Computed values

DFT-r2SCAN run on La2Ni3Zn2 [C2/m] finished: mean Bader charge (La) = 1.35 e, mean Bader charge (Ni) = -0.73 e, mean Bader charge (Zn) = -0.26 e
DFT-r2SCAN run on MnNi3Cu [C2] finished: mean Bader charge (Mn) = 0.64 e, mean Bader charge (Ni) = -0.17 e, mean Bader charge (Cu) = -0.12 e